Computed values

Formula, Space group, Case, Method, Remark, Result
tetragonal Zr₂Fe, -, -, LAK, -, N(E) within ~0.4 eV of E_F 0.904 states/eV per atom
cubic Pd₇Cd, Fm-3m, -, HISS, -, N(E) within ~0.2 eV of E_F 1.013 states/eV per atom
VFeCoGa, F-43m, -1.6% biaxial strain in the (001) plane, r2SCAN meta-GGA, without LO-TO splitting, highest-frequency Γ mode without LO–TO splitting 263 cm-1
monoclinic ordered Cs₀.₅Rb₀.₅BiS₂, C2, strained +3.6% in shear between [100] and [010], PET-OMat-S (machine-learned potential), without LO-TO splitting, highest-frequency Γ mode without LO–TO splitting 298 cm-1
monoclinic TiVSi₂, P2/m, -, r2SCAN meta-GGA, -, formation energy -0.41 eV/atom
ilmenite-type ZnSnO3, R-3, "+3% biaxial strain in the (0001) plane, other dimensions held", GGA-PBEsol, -, strain energy per atom 26.20 meV atom⁻¹; average of the two in-plane principal stresses (tension taken as positive) 11.41 GPa
cubic Zr₆PtPd, Pm-3, -, r2SCAN meta-GGA, -, N(E) within ~0.2 eV of E_F 1.104 states/eV per atom
tetragonal Al₃PSb₂, I-4m2, -, GLLB-SC, -, computed lowest direct band-gap energy E_dir 1.722 eV